Simulation summary

| Compound | System | Functional | Remark | Initial-state O 1s binding-energy shift (relative to its element's mean in the defect-free film) [eV] | Initial-state O 1s binding-energy shift (relative to the same atom without the defect) [eV] |
|---|---|---|---|---|---|
| a-InGaZnO<sub>4</sub> | O atom (bonded to 2 In, 1 Ga and 1 Zn; 3.36 Å from the defect) at an O vacancy (charge 0; the missing O was bonded to 2 In and 1 Zn; nearest metals In at 1.8 Å, In at 1.8 Å, Zn at 2.9 Å, Zn at 3.4 Å and Ga at 3.6 Å) | DFT (r2SCAN) | not checked against measurements; a learned potential made the glass; with the core hole its sign may differ | 0.41 | -0.17 |
| amorphous In-Ga-Zn-O (In:Ga:Zn = 2:2:1) | O atom (bonded to 1 In and 2 Ga; 3.20 Å from the defect) at interstitial H (charge +1; as a hydroxyl; nearest metals Ga at 2.3 Å, Ga at 2.5 Å, Ga at 2.6 Å, In at 2.7 Å and In at 3.5 Å) | DFT (r2SCAN) | not checked against measurements; a learned potential made the glass; includes a lasting rearrangement of the glass; without the cell's charged background, about 0.2 eV higher per unit of positive charge; with the core hole its sign may differ | -0.13 | 0.16 |
| amorphous In-Ga-Zn-O (In:Ga:Zn = 3:1:2) | O atom (bonded to 1 In, 1 Ga and 1 Zn; 3.61 Å from the defect) at interstitial H (charge -1; as H on metal; nearest metals In at 1.7 Å, In at 3.1 Å, In at 3.3 Å, Ga at 3.6 Å and Zn at 3.7 Å) | DFT (r2SCAN) | not checked against measurements; a learned potential made the glass; usually not the lowest form at this charge; without the cell's charged background, about 0.2 eV higher per unit of positive charge; with the core hole its sign may differ | -0.05 | 0.11 |
| amorphous oxide of In and Zn in the atomic ratio 1:2 | O atom (bonded to 2 In and 2 Zn; 2.64 Å from the defect) at an O vacancy (charge 0; the missing O was bonded to 2 In and 3 Zn; nearest metals Zn at 2.0 Å, In at 2.0 Å, Zn at 2.1 Å, In at 2.2 Å and Zn at 2.5 Å) | DFT (r2SCAN) | not checked against measurements; a learned potential made the glass; it may ionize in a larger cell; with the core hole its sign may differ | 0.22 | -0.15 |
| amorphous In-Ga-Zn-O (In:Ga:Zn = 1:3:2) | O atom (bonded to 3 Ga and 1 Zn; 2.85 Å from the defect) at interstitial H (charge -1; as H on metal; nearest metals Ga at 1.6 Å, Zn at 1.8 Å, Ga at 3.0 Å, Ga at 3.3 Å and Zn at 3.4 Å) | DFT (r2SCAN) | not checked against measurements; a learned potential made the glass; usually not the lowest form at this charge; without the cell's charged background, about 0.2 eV higher per unit of positive charge; with the core hole its sign may differ | 0.22 | 0.05 |
| a-Ga<sub>2</sub>O<sub>3</sub> | O atom (bonded to 3 Ga; 2.65 Å from the defect) (the lower in shift of 2 such) at interstitial H (charge -1; as H on metal; nearest metals Ga at 1.6 Å, Ga at 2.8 Å, Ga at 2.9 Å, Ga at 3.0 Å and Ga at 3.2 Å) | DFT (r2SCAN) | not checked against measurements; a learned potential made the glass; usually not the lowest form at this charge; without the cell's charged background, about 0.2 eV higher per unit of positive charge; with the core hole its sign may differ | -0.22 | -0.21 |
| amorphous In-Zn oxide (In:Zn = 5:1) | O atom (bonded to 3 In and 1 Zn; 3.91 Å from the defect) at interstitial H (charge -1; as H on metal; nearest metals In at 1.8 Å, In at 2.6 Å, In at 2.7 Å, In at 3.0 Å and In at 3.1 Å) | DFT (r2SCAN) | not checked against measurements; a learned potential made the glass; usually not the lowest form at this charge; without the cell's charged background, about 0.2 eV higher per unit of positive charge; with the core hole its sign may differ | 0.13 | -0.08 |
| amorphous In-Ga-Zn-O (In:Ga:Zn = 2:3:1) | O atom (bonded to 1 In, 1 Ga and 1 Zn; 2.90 Å from the defect) at an O vacancy holding one H (charge -1; as H on metal; the missing O was bonded to 1 In and 2 Ga; nearest metals Ga at 1.8 Å, Ga at 1.8 Å, In at 2.1 Å, Ga at 3.6 Å and Ga at 3.6 Å) | DFT (r2SCAN) | not checked against measurements; a learned potential made the glass; it may ionize in a larger cell; metals trap two of the electrons, and in HSE06 such forms are almost never as stable as charge +1; without the cell's charged background, about 0.2 eV higher per unit of positive charge; with the core hole its sign may differ | -0.24 | 0.00 |
| amorphous In-Ga-Zn-O (In:Ga:Zn = 5:1:6) | O atom (bonded to 2 In and 2 Zn; 3.41 Å from the defect) at an O vacancy (charge 0; the missing O was bonded to 1 In and 3 Zn; nearest metals In at 1.5 Å, Zn at 1.8 Å, Zn at 1.9 Å, Zn at 2.6 Å and Zn at 3.0 Å) | DFT (r2SCAN) | not checked against measurements; a learned potential made the glass; with the core hole its sign may differ | -0.06 | 0.03 |
| amorphous In-Ga-Zn-O (In:Ga:Zn = 1:2:1) | O atom (bonded to 1 In and 2 Ga; 3.46 Å from the defect) at an O vacancy holding two H (charge +2; as one H on metal and a hydroxyl; the missing O was bonded to 1 Ga and 3 Zn; nearest metals Zn at 1.8 Å, Zn at 1.9 Å, Zn at 2.1 Å, Ga at 2.4 Å and In at 3.4 Å) | DFT (r2SCAN) | not checked against measurements; a learned potential made the glass; without the cell's charged background, about 0.2 eV higher per unit of positive charge; with the core hole its sign may differ | -0.09 | 0.10 |
| amorphous In-Ga-Zn-O (In:Ga:Zn = 2:1:1) | O atom (bonded to 1 In and 2 Ga; 3.56 Å from the defect) at an O vacancy (charge 0; the missing O was bonded to 3 In and 1 Ga; nearest metals In at 1.5 Å, In at 1.9 Å, Ga at 2.4 Å, In at 2.8 Å and Zn at 3.2 Å) | DFT (r2SCAN) | not checked against measurements; a learned potential made the glass; includes a lasting rearrangement of the glass; with the core hole its sign may differ | 0.09 | 0.10 |
| amorphous In-Ga-Zn oxide (In:Ga:Zn = 4:2:3) | O atom (bonded to 1 In, 1 Ga and 1 Zn; 3.94 Å from the defect) at interstitial H (charge +1; as a hydroxyl; nearest metals Zn at 2.3 Å, Zn at 2.4 Å, In at 2.7 Å, In at 2.8 Å and Ga at 2.9 Å) | DFT (r2SCAN) | not checked against measurements; a learned potential made the glass; the structure isn't a minimum in HSE06; includes a lasting rearrangement of the glass; without the cell's charged background, about 0.2 eV higher per unit of positive charge; with the core hole its sign may differ | -0.24 | 0.05 |